{"compound": "Tm3Ir2Si3", "space_group": "Cmcm, #63", "method": "r2SCAN", "remark": "4f moments left out", "magnetic moment [μ_B/atom]": 0.00}
{"compound": "wollastonite (CaSiO3)", "space_group": "P-1", "method": "HSE06", "magnetic moment [μ_B/atom]": 0.00}
{"compound": "tetragonal As2O5", "method": "HSE06", "magnetic moment [μ_B/atom]": 0.00}
{"compound": "perovskite HoGaO3", "method": "PBEsol", "remark": "4f moments left out", "magnetic moment [μ_B/atom]": 0.00}
{"compound": "Ag2CdSnTe4", "space_group": "I-42m, #121", "method": "HSE06+D3", "magnetic moment [μ_B/atom]": 0.00}
{"compound": "LiLaBi2", "space_group": "P4/nmm, #129", "method": "r2SCANh", "magnetic moment [μ_B/atom]": 0.00}
{"compound": "TiNbN2", "space_group": "P4/mmm, #123", "method": "r2SCAN+rVV10", "magnetic moment [μ_B/atom]": 0.00}
{"compound": "Sc2Ti3Ge4", "space_group": "Pnma", "method": "r2SCAN", "magnetic moment [μ_B/atom]": 0.23}
{"compound": "SrAg2SnS4", "space_group": "I222", "method": "HSE06", "magnetic moment [μ_B/atom]": 0.00}
{"compound": "Al2SeO6", "space_group": "Pnnm, #58", "method": "r2SCAN+rVV10", "magnetic moment [μ_B/atom]": 0.00}
{"compound": "AgCuHgSnSe4", "space_group": "I-4, #82", "method": "r2SCAN+rVV10", "magnetic moment [μ_B/atom]": 0.00}
{"compound": "Mg2GeSiN4", "space_group": "Pmn2_1, #31", "method": "r2SCAN+rVV10", "magnetic moment [μ_B/atom]": 0.00}
{"compound": "Pd2Sb3Se", "space_group": "P-3m1, #164", "method": "r2SCAN+rVV10", "magnetic moment [μ_B/atom]": 0.00}
{"compound": "Cu2AlBS4", "space_group": "I-4, #82", "method": "HSE06", "magnetic moment [μ_B/atom]": 0.00}
{"compound": "MgPt4Au", "space_group": "Cmmm, #65", "method": "r2SCAN", "magnetic moment [μ_B/atom]": 0.00}
{"compound": "NbSb2", "space_group": "C2/m", "method": "HSE06", "magnetic moment [μ_B/atom]": 0.00}
{"compound": "spinel ZnIn2O4", "space_group": "Fd-3m", "method": "r2SCAN+U", "magnetic moment [μ_B/atom]": 0.00}
{"compound": "NiIn2Se4", "space_group": "P-3m1, #164", "method": "r2SCAN+rVV10", "magnetic moment [μ_B/atom]": 0.00}
{"compound": "HfTi3CN3", "space_group": "R3m, #160", "method": "r2SCAN", "magnetic moment [μ_B/atom]": 0.00}
{"compound": "HfTiAs", "space_group": "Pnma, #62", "method": "r2SCAN", "remark": "the magnetic order is undecided", "magnetic moment [μ_B/atom]": 0.00}
{"compound": "Fe3Ni13", "space_group": "P-6m2, #187", "method": "r2SCAN", "magnetic moment [μ_B/atom]": 1.15}
{"compound": "HfSn15O32", "space_group": "Fmmm, #69", "method": "B3LYP", "magnetic moment [μ_B/atom]": 0.00}
{"compound": "Ba2MgBr6", "space_group": "P2_1/c, #14", "method": "r2SCAN+rVV10", "magnetic moment [μ_B/atom]": 0.00}
{"compound": "CeCrF6", "space_group": "Fm-3m, #225", "method": "r2SCAN+U", "remark": "the magnetic order is undecided", "magnetic moment [μ_B/atom]": 0.00}
{"compound": "NaAl12", "space_group": "I4/mmm, #139", "method": "r2SCAN", "magnetic moment [μ_B/atom]": 0.00}
{"compound": "Pd15OsSe32", "space_group": "P-1", "method": "r2SCAN", "magnetic moment [μ_B/atom]": 0.00}
{"compound": "Pr2ScSi2", "space_group": "P4/mbm, #127", "method": "r2SCAN", "remark": "4f moments left out; the magnetic order is undecided", "magnetic moment [μ_B/atom]": 0.09}
{"compound": "NaAg5In7", "space_group": "Imm2, #44", "method": "r2SCAN", "magnetic moment [μ_B/atom]": 0.00}
{"compound": "Y5Ga3", "space_group": "C2/c", "method": "r2SCAN", "magnetic moment [μ_B/atom]": 0.00}
{"compound": "Mg4Co4Ge4H", "space_group": "P-42m, #111", "method": "r2SCAN", "magnetic moment [μ_B/atom]": 0.00}
{"compound": "LiIr2Zn4", "space_group": "I4/mmm", "method": "r2SCAN", "magnetic moment [μ_B/atom]": 0.00}
{"compound": "SrWN3", "space_group": "P1, #1", "method": "r2SCAN+rVV10", "magnetic moment [μ_B/atom]": 0.00}